Relaxed structures from a DFT study of Ga on Al's site at the Al core of the 30° Shockley partial in AlSb (F-43m)

They can include metastable forms and reference structures, such as a clean host or a free molecule. Learned potentials proposed many of the starting structures, and made any amorphous part.

The defect in the dipole's cell (Al287GaSb288), relaxed in r2SCAN:
576
Lattice="23.3494 -21.4254 1.0394 22.1577 21.4254 -0.9375 0 0 17.4789" pbc="T T T"
Sb 13.611 10.252 -0.4
Al 16.154 11.134 -0.262
Al 31.294 11.137 -0.329
Sb 18.73 6.685 -0.211
Sb 26.31 6.668 -0.178
Al 21.26 7.564 -0.176
Al 28.825 7.552 -0.238
Sb 21.23 10.238 -0.19
Sb 28.79 10.224 -0.241
Al 23.755 11.122 -0.185
Sb 16.182 13.815 -0.234
Al 18.721 14.7 -0.156
Al 26.273 14.687 -0.179
Sb 23.871 3.105 -0.091
Al 18.801 4.013 -0.139
Al 26.385 3.995 -0.118
Sb 23.754 13.798 -0.145
Sb 18.789 17.377 -0.063
Sb 26.298 17.363 -0.095
Al 24.001 0.433 0.04
Al 16.573 0.457 0.047
Al 21.327 18.283 -0.036
Sb 14.118 -0.488 0.136
Al 14.142 -3.17 0.3
Al 29.272 -3.115 0.252
Sb 31.911 -7.558 0.421
Sb 34.465 -3.906 0.413
Al 11.685 -6.87 0.5
Al 34.444 -6.609 0.523
Sb 11.712 -4.239 0.508
Sb 9.135 -7.633 0.643
Al 6.643 -3.152 0.773
Al 37.025 -3.063 0.911
Sb 6.696 -0.458 0.933
Al 4.247 0.486 1.046
Sb 44.894 -0.461 1.166
Al 42.393 0.448 1.23
Sb 4.608 3.143 1.321
Sb 37.193 -0.404 1.369
Al 7.176 4.013 1.395
Sb 7.237 6.693 1.495
Al 37.577 4.079 1.617
Sb 37.619 6.741 1.656
Al 9.789 7.551 1.702
Sb 12.44 3.074 1.826
Sb 35.071 3.257 1.808
Al 32.589 7.612 1.8
Sb 32.569 10.274 1.83
Al 12.343 11.175 1.761
Sb 14.911 6.684 1.868
Sb 30.095 6.676 1.937
Sb 17.429 10.248 1.936
Sb 10.437 -0.671 1.997
Al 14.968 4.006 1.952
Al 30.161 4 2.002
Sb 22.526 6.671 2.017
Al 17.448 7.57 1.96
Al 25.048 7.555 2.007
Sb 25.013 10.228 1.996
Al 19.963 11.131 1.993
Al 27.531 11.112 1.952
Sb 19.977 13.808 2.032
Sb 27.521 13.784 1.988
Al 22.505 14.698 2.05
Sb 32.741 -0.452 2.116
Sb 20.076 3.115 2.069
Sb 27.654 3.106 2.069
Al 22.599 3.998 2.082
Sb 22.558 17.375 2.142
Al 25.081 18.281 2.117
Sb 25.306 -0.459 2.218
Al 20.239 0.446 2.244
Al 27.818 0.434 2.177
Sb 17.731 -0.45 2.292
Al 12.821 0.448 2.253
Sb 20.399 -18.297 2.396
Al 22.918 -17.39 2.359
Sb 22.99 -14.714 2.442
Al 22.991 -6.688 2.449
Sb 22.93 -4.014 2.375
Al 17.878 -3.123 2.404
Al 25.452 -3.129 2.38
Al 17.971 -13.805 2.506
Al 25.518 -13.823 2.452
Sb 17.976 -11.135 2.534
Sb 25.545 -11.146 2.483
Al 28.078 -10.259 2.53
Al 20.493 -10.248 2.484
Sb 20.47 -7.575 2.466
Sb 28.072 -7.581 2.5
Sb 15.377 -4.032 2.499
Sb 30.565 -4.009 2.479
Al 33.092 -3.075 2.53
Al 15.42 -6.708 2.55
Al 30.605 -6.686 2.581
Al 10.399 -3.285 2.62
Al 35.055 0.719 2.619
Sb 33.165 -11.178 2.69
Al 12.935 -10.291 2.675
Sb 12.921 -7.628 2.711
Sb 35.715 -7.553 2.74
Al 7.873 -6.759 2.842
Sb 7.885 -4.094 2.906
Al 38.265 -6.699 2.981
Al 8.162 0.457 3.002
Sb 38.323 -4.02 3.071
Al 40.886 -3.142 3.17
Sb 3.077 -0.461 3.238
Al 0.583 0.458 3.301
Sb 41.149 -0.472 3.399
Al 38.652 0.401 3.506
Sb 8.501 3.083 3.563
Sb 38.801 3.102 3.751
Al 11.078 3.913 3.943
Sb 11.074 6.617 3.917
Al 36.366 7.609 3.861
Al 33.868 4.177 4.004
Sb 33.828 6.816 3.995
Al 13.609 7.555 4.029
Sb 13.611 10.251 3.971
Al 31.31 11.134 4.036
Al 28.834 7.564 4.127
Sb 28.797 10.237 4.126
Al 16.151 11.139 4.11
Sb 16.172 13.822 4.141
Sb 16.256 3.113 4.178
Sb 31.426 3.106 4.175
Al 18.792 4.002 4.235
Al 26.388 3.996 4.247
Sb 18.724 6.676 4.16
Sb 26.32 6.67 4.188
Al 21.255 7.56 4.195
Sb 21.23 10.236 4.179
Al 23.756 11.125 4.185
Sb 23.766 13.803 4.222
Al 18.713 14.701 4.22
Al 26.287 14.695 4.189
Al 31.52 0.41 4.326
Sb 23.876 3.108 4.275
Sb 18.77 17.377 4.32
Sb 26.34 17.376 4.27
Al 21.306 18.282 4.34
Sb 21.538 -0.454 4.417
Sb 29.02 -0.461 4.41
Al 16.408 0.45 4.445
Al 24.043 0.438 4.395
Sb 24.163 -18.289 4.539
Al 19.144 -17.399 4.598
Al 26.699 -17.385 4.553
Sb 26.779 -14.709 4.641
Al 21.73 -13.822 4.635
Sb 24.258 -7.58 4.643
Sb 19.151 -4.019 4.585
Sb 26.73 -4.023 4.588
Al 21.661 -3.125 4.552
Al 29.256 -3.123 4.629
Sb 13.879 -0.47 4.563
Sb 19.213 -14.719 4.674
Al 29.319 -13.823 4.71
Sb 21.749 -11.145 4.666
Sb 29.358 -11.14 4.729
Al 16.719 -10.255 4.73
Al 24.273 -10.255 4.664
Sb 16.697 -7.586 4.719
Al 19.209 -6.691 4.653
Al 26.787 -6.696 4.671
Al 14.099 -3.141 4.674
Sb 14.214 -11.161 4.828
Al 31.899 -10.25 4.849
Sb 31.916 -7.556 4.79
Sb 34.483 -3.905 4.78
Al 11.626 -6.698 4.878
Al 34.45 -6.611 4.89
Sb 11.591 -4 4.892
Sb 9.13 -7.622 5.011
Al 6.708 -3.157 5.137
Sb 6.974 -0.474 5.242
Al 35.114 0.718 5.234
Al 37.065 -3.098 5.26
Al 4.444 0.455 5.376
Sb 44.817 -0.461 5.563
Al 42.318 0.451 5.641
Sb 37.428 -0.472 5.719
Sb 4.638 3.127 5.68
Al 7.194 4.004 5.744
Sb 7.248 6.686 5.852
Al 37.605 4.082 5.956
Sb 37.628 6.743 6.025
Sb 35.115 3.235 6.134
Al 9.794 7.55 6.064
Al 12.343 11.176 6.13
Sb 12.399 3.048 6.219
Sb 14.898 6.665 6.242
Al 32.58 7.625 6.207
Sb 32.566 10.284 6.215
Al 14.945 3.981 6.331
Al 30.148 4.006 6.341
Sb 30.088 6.682 6.307
Al 17.439 7.559 6.33
Sb 17.426 10.239 6.303
Al 27.53 11.107 6.322
Sb 20.083 3.115 6.435
Sb 27.644 3.107 6.44
Al 22.604 3.998 6.449
Sb 22.529 6.671 6.385
Al 25.05 7.554 6.372
Sb 25.012 10.226 6.365
Al 19.962 11.124 6.361
Sb 19.981 13.801 6.397
Sb 27.515 13.778 6.363
Al 22.509 14.697 6.414
Sb 32.959 -0.392 6.472
Sb 22.567 17.374 6.5
Al 25.09 18.286 6.472
Sb 17.761 -0.456 6.593
Sb 25.272 -0.462 6.611
Al 20.261 0.446 6.576
Al 27.772 0.434 6.582
Al 22.906 -17.389 6.733
Sb 20.383 -18.295 6.771
Sb 22.985 -14.712 6.813
Al 25.512 -13.814 6.824
Sb 20.468 -7.574 6.843
Al 22.988 -6.69 6.823
Sb 15.38 -4.039 6.84
Sb 22.925 -4.017 6.752
Sb 30.589 -3.988 6.844
Al 17.88 -3.127 6.758
Al 25.445 -3.131 6.755
Al 12.665 0.429 6.806
Al 17.978 -13.802 6.874
Sb 17.978 -11.132 6.908
Sb 25.546 -11.138 6.852
Al 28.08 -10.251 6.903
Al 20.494 -10.247 6.857
Sb 28.081 -7.571 6.87
Al 15.426 -6.712 6.905
Al 30.617 -6.671 6.949
Al 33.121 -3.041 6.889
Al 12.935 -10.294 7.011
Sb 12.924 -7.632 7.005
Sb 33.167 -11.179 7.057
Sb 35.711 -7.552 7.114
Al 7.868 -6.77 7.22
Al 10.373 -3.281 7.195
Sb 7.863 -4.109 7.312
Al 38.258 -6.694 7.363
Sb 38.304 -4.012 7.47
Sb 3.124 -0.454 7.53
Al 40.864 -3.132 7.554
Al 0.625 0.459 7.617
Al 8.001 0.485 7.558
Sb 10.369 -0.663 7.811
Sb 41.053 -0.455 7.824
Al 38.547 0.478 7.968
Sb 8.462 3.114 7.954
Sb 38.785 3.151 8.137
Al 36.363 7.615 8.228
Al 11.055 3.928 8.325
Al 33.866 4.054 8.349
Sb 11.065 6.627 8.29
Sb 13.611 10.251 8.34
Sb 33.854 6.726 8.355
Al 13.604 7.557 8.399
Al 31.293 11.137 8.409
Sb 16.277 3.114 8.544
Sb 31.39 3.134 8.535
Sb 18.73 6.685 8.528
Al 28.824 7.552 8.501
Sb 21.23 10.238 8.549
Sb 28.79 10.225 8.498
Al 16.154 11.133 8.477
Sb 16.182 13.814 8.506
Al 31.607 0.472 8.615
Sb 23.871 3.105 8.648
Al 18.801 4.012 8.6
Al 26.385 3.995 8.621
Sb 26.309 6.668 8.561
Al 21.261 7.564 8.563
Al 23.755 11.122 8.554
Sb 23.755 13.798 8.594
Al 18.722 14.699 8.584
Al 26.273 14.687 8.56
Sb 26.298 17.363 8.644
Sb 29.099 -0.451 8.746
Sb 18.79 17.375 8.677
Al 21.329 18.283 8.704
Sb 21.489 -0.453 8.798
Al 24.001 0.433 8.779
Al 16.573 0.457 8.787
Sb 24.174 -18.29 8.898
Al 26.71 -17.388 8.909
Al 21.646 -3.124 8.923
Sb 14.118 -0.488 8.875
Al 19.145 -17.393 8.978
Sb 19.212 -14.714 9.047
Sb 26.784 -14.711 9.001
Al 21.73 -13.82 9.008
Sb 21.753 -11.143 9.037
Al 24.277 -10.253 9.035
Sb 24.265 -7.577 9.012
Al 19.195 -6.689 9.025
Al 26.793 -6.69 9.039
Sb 19.133 -4.014 8.957
Sb 26.741 -4.015 8.956
Al 14.142 -3.17 9.039
Al 29.27 -3.118 8.993
Al 29.325 -13.834 9.072
Sb 29.359 -11.148 9.096
Al 16.707 -10.255 9.101
Sb 16.68 -7.582 9.093
Sb 14.191 -11.139 9.198
Al 31.898 -10.254 9.217
Sb 31.911 -7.559 9.161
Al 11.685 -6.87 9.24
Sb 11.712 -4.239 9.248
Sb 34.463 -3.908 9.155
Al 34.443 -6.612 9.264
Sb 9.135 -7.633 9.382
Al 6.643 -3.152 9.512
Al 37.023 -3.066 9.653
Sb 6.696 -0.458 9.672
Al 4.247 0.486 9.785
Sb 44.898 -0.462 9.907
Al 42.399 0.448 9.973
Sb 37.194 -0.404 10.118
Sb 4.608 3.143 10.06
Al 7.176 4.013 10.134
Sb 7.237 6.692 10.235
Al 37.583 4.08 10.359
Sb 37.62 6.742 10.396
Al 9.789 7.55 10.441
Al 32.585 7.618 10.544
Al 12.343 11.174 10.5
Sb 12.44 3.074 10.565
Sb 35.072 3.268 10.557
Sb 14.911 6.684 10.607
Sb 32.567 10.278 10.57
Sb 10.436 -0.671 10.736
Al 14.968 4.006 10.692
Al 30.157 4.002 10.745
Sb 30.093 6.678 10.678
Al 17.448 7.57 10.699
Al 25.048 7.555 10.746
Sb 17.43 10.247 10.675
Sb 25.013 10.229 10.735
Al 19.964 11.13 10.732
Al 27.531 11.112 10.691
Sb 27.521 13.784 10.727
Sb 20.076 3.115 10.808
Sb 27.652 3.107 10.809
Al 22.599 3.998 10.821
Sb 22.526 6.671 10.757
Sb 19.978 13.807 10.772
Al 22.506 14.698 10.789
Sb 32.731 -0.457 10.865
Al 27.813 0.435 10.921
Sb 22.559 17.374 10.882
Al 25.082 18.281 10.857
Sb 25.302 -0.459 10.959
Sb 17.731 -0.45 11.032
Al 12.821 0.448 10.993
Al 20.239 0.446 10.983
Sb 20.401 -18.297 11.136
Al 22.92 -17.39 11.099
Sb 22.929 -4.015 11.115
Al 17.878 -3.123 11.144
Al 25.451 -3.129 11.121
Sb 22.991 -14.714 11.181
Al 17.972 -13.805 11.246
Al 25.518 -13.823 11.192
Sb 25.545 -11.146 11.222
Al 20.493 -10.248 11.224
Sb 20.47 -7.575 11.205
Sb 28.071 -7.582 11.24
Al 22.99 -6.688 11.189
Sb 15.377 -4.032 11.239
Sb 30.564 -4.011 11.22
Sb 17.976 -11.135 11.273
Al 28.078 -10.259 11.27
Al 15.42 -6.707 11.29
Al 30.604 -6.687 11.321
Al 33.092 -3.08 11.274
Al 35.039 0.723 11.33
Sb 33.165 -11.178 11.429
Al 12.935 -10.29 11.415
Al 10.399 -3.285 11.359
Sb 12.921 -7.627 11.45
Sb 35.715 -7.554 11.48
Al 7.873 -6.758 11.581
Sb 7.885 -4.094 11.645
Al 38.265 -6.699 11.72
Al 8.162 0.457 11.741
Sb 38.323 -4.02 11.813
Al 40.886 -3.144 11.91
Sb 3.079 -0.461 11.978
Al 0.586 0.458 12.042
Sb 41.152 -0.475 12.139
Al 38.658 0.401 12.255
Sb 8.501 3.083 12.302
Sb 38.806 3.103 12.492
Al 36.367 7.61 12.602
Al 11.078 3.912 12.683
Sb 11.074 6.617 12.656
Sb 33.828 6.821 12.736
Sb 13.611 10.25 12.711
Al 33.864 4.183 12.755
Al 13.609 7.555 12.769
Al 16.151 11.138 12.849
Al 31.309 11.136 12.777
Sb 16.256 3.113 12.918
Sb 31.423 3.108 12.915
Sb 18.724 6.676 12.899
Sb 26.319 6.671 12.928
Al 21.255 7.56 12.935
Al 28.833 7.566 12.868
Sb 21.23 10.236 12.918
Sb 28.797 10.238 12.866
Al 23.756 11.125 12.924
Sb 16.173 13.822 12.88
Al 26.288 14.695 12.929
Sb 23.875 3.108 13.014
Al 18.792 4.002 12.974
Al 26.386 3.997 12.988
Sb 23.766 13.802 12.962
Al 18.713 14.7 12.959
Sb 26.341 17.376 13.01
Al 24.041 0.438 13.136
Al 31.518 0.413 13.078
Sb 18.771 17.376 13.06
Al 21.307 18.281 13.08
Sb 21.537 -0.454 13.156
Sb 29.018 -0.46 13.151
Al 16.408 0.45 13.184
Sb 24.164 -18.289 13.278
Al 19.147 -17.398 13.338
Al 26.7 -17.385 13.293
Sb 19.15 -4.019 13.325
Sb 26.73 -4.022 13.328
Al 21.661 -3.125 13.291
Sb 13.879 -0.47 13.303
Sb 19.214 -14.718 13.414
Sb 26.78 -14.709 13.381
Al 21.731 -13.822 13.375
Al 29.319 -13.823 13.449
Sb 21.749 -11.144 13.406
Al 24.274 -10.255 13.403
Sb 24.258 -7.579 13.383
Al 19.209 -6.691 13.393
Al 26.787 -6.696 13.411
Al 14.099 -3.14 13.413
Al 29.256 -3.122 13.371
Sb 29.358 -11.14 13.469
Al 16.72 -10.255 13.47
Sb 16.697 -7.586 13.459
Sb 31.916 -7.555 13.53
Sb 34.484 -3.907 13.52
Sb 14.214 -11.16 13.567
Al 31.899 -10.25 13.589
Al 11.625 -6.697 13.617
Al 34.451 -6.611 13.63
Sb 11.59 -3.999 13.632
Sb 9.13 -7.62 13.751
Al 6.708 -3.157 13.877
Ga 35.113 0.725 13.881
Al 37.064 -3.088 13.999
Sb 6.975 -0.474 13.982
Al 4.445 0.455 14.116
Sb 44.818 -0.462 14.302
Al 42.32 0.45 14.381
Sb 4.638 3.127 14.419
Sb 37.406 -0.46 14.453
Al 7.194 4.004 14.484
Sb 7.248 6.686 14.592
Al 37.601 4.079 14.694
Sb 37.627 6.741 14.764
Al 9.795 7.55 14.804
Sb 35.119 3.211 14.86
Al 32.58 7.627 14.949
Al 12.343 11.177 14.87
Sb 12.399 3.048 14.958
Sb 14.898 6.665 14.982
Sb 30.088 6.683 15.047
Sb 17.426 10.239 15.042
Sb 32.565 10.285 14.955
Al 14.946 3.981 15.071
Al 30.147 4.007 15.081
Sb 22.529 6.671 15.124
Al 17.439 7.559 15.069
Al 25.05 7.554 15.113
Sb 25.012 10.227 15.105
Al 19.962 11.124 15.101
Al 27.53 11.108 15.063
Sb 19.981 13.801 15.137
Sb 27.515 13.778 15.103
Sb 32.99 -0.378 15.194
Sb 20.083 3.115 15.175
Sb 27.644 3.107 15.179
Al 22.604 3.999 15.19
Al 22.509 14.697 15.154
Sb 22.567 17.374 15.24
Al 25.09 18.286 15.211
Sb 17.761 -0.456 15.333
Al 20.261 0.446 15.316
Al 27.771 0.434 15.323
Sb 25.271 -0.462 15.351
Sb 20.384 -18.295 15.511
Al 22.907 -17.389 15.473
Sb 22.925 -4.017 15.492
Al 17.88 -3.127 15.498
Al 25.445 -3.131 15.494
Al 12.665 0.429 15.545
Sb 22.986 -14.712 15.553
Al 17.977 -13.804 15.613
Al 25.512 -13.814 15.564
Sb 17.977 -11.133 15.648
Sb 25.547 -11.137 15.592
Al 20.493 -10.248 15.597
Al 28.081 -10.249 15.642
Sb 20.468 -7.575 15.582
Sb 28.083 -7.569 15.609
Al 15.426 -6.712 15.645
Al 22.988 -6.69 15.562
Sb 15.38 -4.039 15.58
Sb 30.595 -3.983 15.583
Al 33.127 -3.027 15.625
Sb 12.924 -7.632 15.745
Al 30.619 -6.667 15.688
Sb 33.167 -11.178 15.797
Al 12.935 -10.293 15.751
Sb 35.711 -7.552 15.853
Al 10.373 -3.28 15.935
Al 7.868 -6.769 15.96
Al 38.258 -6.692 16.101
Sb 7.863 -4.108 16.052
Sb 38.304 -4.01 16.206
Al 40.863 -3.131 16.292
Sb 3.124 -0.454 16.27
Al 8.001 0.485 16.298
Al 0.625 0.459 16.357
Sb 10.369 -0.663 16.55
Sb 41.045 -0.454 16.558
Al 38.537 0.48 16.699
Sb 8.462 3.114 16.694
Sb 38.784 3.152 16.875
Sb 11.065 6.627 17.029
Al 36.362 7.614 16.967
Al 11.055 3.928 17.065
Al 33.873 4.042 17.076
Sb 33.856 6.717 17.089
Al 13.604 7.558 17.139
Al 31.622 0.47 17.34
Sb 16.277 3.114 17.284
Sb 31.392 3.132 17.271
Sb 21.489 -0.453 17.538
Sb 29.108 -0.449 17.481
Sb 24.174 -18.29 17.638
Al 26.71 -17.387 17.648
Al 19.144 -17.393 17.717
Sb 26.784 -14.711 17.74
Al 21.73 -13.82 17.747
Sb 19.133 -4.014 17.697
Sb 26.743 -4.014 17.695
Al 21.646 -3.124 17.662
Sb 19.212 -14.715 17.786
Al 29.325 -13.833 17.812
Sb 21.754 -11.143 17.776
Sb 29.36 -11.148 17.835
Al 16.707 -10.256 17.84
Al 24.277 -10.252 17.775
Sb 16.68 -7.582 17.832
Sb 24.265 -7.576 17.752
Al 19.195 -6.689 17.764
Al 26.794 -6.689 17.778
Sb 14.191 -11.141 17.936
Al 31.898 -10.253 17.956
